{"compound": "monoclinic Ir4AlIn2Sn3", "space_group": "P2/m", "method": "LDA", "average DOS within approximately ±0.4 eV of the Fermi level [states/eV per atom]": 0.373}
{"compound": "InGa3NAs3", "space_group": "Pm", "system": "neutral Ga vacancy (next to 4 As), 32-atom cell", "method": "r2SCAN+rVV10", "average DOS within approximately ±0.4 eV of the Fermi level [states/eV per atom]": 0.097}
{"compound": "tetragonal SrCd2Ge2", "space_group": "I4/mmm", "system": "Sb-on-Ge substitution, 1 out of 10", "method": "HSE06", "average DOS within approximately ±0.4 eV of the Fermi level [states/eV per atom]": 0.318}
{"compound": "Fe7Pt3Ni2", "space_group": "P2/m", "system": "neutral Ni vacancy, 24-atom cell", "method": "r²SCAN", "average DOS within approximately ±0.4 eV of the Fermi level [states/eV per atom]": 0.667, "spin polarization around the Fermi energy [%]": -60.10, "total magnetic moment per cell [μB]": 47.15, "highest spin magnetic moment among all atomic sites [μB]": 3.189}
{"compound": "InTe-II", "method": "r2SCAN+SOC", "remark": "doubtful", "average DOS within approximately ±0.4 eV of the Fermi level [states/eV per atom]": 0.475}
{"compound": "hexagonal Cu3P", "space_group": "P63cm", "system": "S-on-P substitution, 1 out of 6", "method": "PBEsol", "average DOS within approximately ±0.4 eV of the Fermi level [states/eV per atom]": 0.197}
{"compound": "orthorhombic LaTiO3", "system": "Pt-on-Ti substitution, 1 out of 8", "method": "HSE06", "average DOS within approximately ±0.4 eV of the Fermi level [states/eV per atom]": 0.180}
{"compound": "rhombohedral Co2AuSi4", "space_group": "R-3m", "system": "Li-on-Au substitution, 1 out of 4", "method": "HISS", "average DOS within approximately ±0.4 eV of the Fermi level [states/eV per atom]": 0.277}
{"compound": "orthorhombic NbRh", "space_group": "Pmma", "system": "Fe-on-Rh substitution (site 1 of 2), 1 out of 12", "method": "v2-sregTM", "average DOS within approximately ±0.4 eV of the Fermi level [states/eV per atom]": 0.935}
{"compound": "orthorhombic CuNiIrS4", "space_group": "Imma", "system": "Al-on-Ir substitution, 1 out of 4", "method": "vdW-DF-C09", "average DOS within approximately ±0.4 eV of the Fermi level [states/eV per atom]": 0.474}
{"compound": "tetragonal Ta4Ir5", "space_group": "I4/mmm", "system": "Pd-on-Ir substitution (next to 6 Ir and 6 Ta), 1 out of 15", "method": "r2SCAN+rVV10", "average DOS within approximately ±0.4 eV of the Fermi level [states/eV per atom]": 0.638}
{"compound": "Ru7Rh2Pt5", "space_group": "P3m1", "system": "Au substituting for Pt (site 2 of 5), 6.67% Au", "method": "r²SCAN", "average DOS within approximately ±0.4 eV of the Fermi level [states/eV per atom]": 1.135}
{"compound": "monoclinic Mn6N", "space_group": "C2/m", "system": "neutral N interstitial, 28-atom host supercell", "method": "r²SCAN", "average DOS within approximately ±0.4 eV of the Fermi level [states/eV per atom]": 1.115}
{"compound": "γ-TiAl", "space_group": "P4/mmm", "system": "La substituting for Ti, 1 in 16", "method": "r2SCAN+rVV10", "average DOS within approximately ±0.4 eV of the Fermi level [states/eV per atom]": 0.819}
{"compound": "orthorhombic Nb2B", "space_group": "Pnnm", "method": "r²SCAN", "average DOS within approximately ±0.4 eV of the Fermi level [states/eV per atom]": 0.704}
{"compound": "orthorhombic Pd3In2As", "space_group": "Cmc21", "method": "HISS", "average DOS within approximately ±0.4 eV of the Fermi level [states/eV per atom]": 0.345}
{"compound": "tetragonal HfNbIn", "space_group": "I4mm", "system": "neutral Hf-on-In antisite defect, 27-atom host supercell", "method": "HSE06", "average DOS within approximately ±0.4 eV of the Fermi level [states/eV per atom]": 0.631}
{"compound": "tetragonal HfTa4C5", "space_group": "I4/m", "method": "PBEsol", "average DOS within approximately ±0.4 eV of the Fermi level [states/eV per atom]": 0.292}
{"compound": "trigonal Cu2In3", "space_group": "P-3m1", "method": "r2SCAN+SOC", "average DOS within approximately ±0.4 eV of the Fermi level [states/eV per atom]": 0.334}
{"compound": "Ta5AlSi2", "space_group": "Fmmm", "method": "HSE06", "average DOS within approximately ±0.4 eV of the Fermi level [states/eV per atom]": 0.205}
{"compound": "tetragonal BaGa3Si", "space_group": "I4mm", "system": "neutral Ga-on-Si antisite defect, 45-atom host supercell", "method": "HSE06", "average DOS within approximately ±0.4 eV of the Fermi level [states/eV per atom]": 0.212}
{"compound": "rhombohedral TaWS4", "space_group": "R3m", "system": "neutral vacancy on the Ta sublattice, 24-atom host supercell", "method": "LDA", "average DOS within approximately ±0.4 eV of the Fermi level [states/eV per atom]": 0.285}
{"compound": "tetragonal Rh2PdAl3", "space_group": "P4/mmm", "system": "Hg-on-Al substitution (8-fold site), 8.33% Hg-doped", "method": "PBEsol", "average DOS within approximately ±0.4 eV of the Fermi level [states/eV per atom]": 0.370}
{"compound": "L12 TaCo3", "space_group": "Pm-3m", "system": "Ag substituting for Co, 1 in 24", "method": "LDA", "average DOS within approximately ±0.4 eV of the Fermi level [states/eV per atom]": 1.123}
{"compound": "rhombohedral Fe3Ni5", "space_group": "R3m", "method": "r²SCAN", "average DOS within approximately ±0.4 eV of the Fermi level [states/eV per atom]": 0.921, "spin polarization around the Fermi energy [%]": -70.37, "highest spin magnetic moment among all atomic sites [μB]": 2.794}
{"compound": "monoclinic Ta2Ni5", "space_group": "C2/c", "system": "neutral vacancy on the Ni sublattice (11-fold site), 28-atom host supercell", "method": "r2SCAN+rVV10", "average DOS within approximately ±0.4 eV of the Fermi level [states/eV per atom]": 0.815}
{"compound": "hexagonal Ni6CoPt", "space_group": "P-6m2", "method": "LDA", "average DOS within approximately ±0.4 eV of the Fermi level [states/eV per atom]": 1.589, "spin polarization around the Fermi energy [%]": -60.63, "highest spin magnetic moment among all atomic sites [μB]": 1.796}
{"compound": "triclinic La6GeP2Te3", "space_group": "P-1", "system": "neutral Ge-on-P antisite defect, 36-atom host supercell", "method": "r2SCAN+SOC", "average DOS within approximately ±0.4 eV of the Fermi level [states/eV per atom]": 0.344}
{"compound": "La2Cu3Ga4Al", "space_group": "P-4m2", "system": "neutral La-on-Ga antisite (site 1 of 3), 30-atom cell", "method": "MVS", "average DOS within approximately ±0.4 eV of the Fermi level [states/eV per atom]": 0.411}
{"compound": "tetragonal CaRhSi", "space_group": "P4/nmm", "system": "As-on-Si substitution, 1 out of 8", "method": "PBEsol", "average DOS within approximately ±0.4 eV of the Fermi level [states/eV per atom]": 0.510}
{"compound": "SnGeSi4C4", "space_group": "Cm", "method": "PBEsol", "average DOS within approximately ±0.4 eV of the Fermi level [states/eV per atom]": 0.092, "mixing enthalpy with respect to Cm SnGeSi8 and Cm SnGeC8 [meV atom⁻¹]": -301.6}
{"compound": "6R-TaS2", "space_group": "R3m", "system": "Bi-on-S substitution (site 4 of 4), 1 out of 16", "method": "r2SCAN+D3(BJ)+SOC", "average DOS within approximately ±0.4 eV of the Fermi level [states/eV per atom]": 0.473}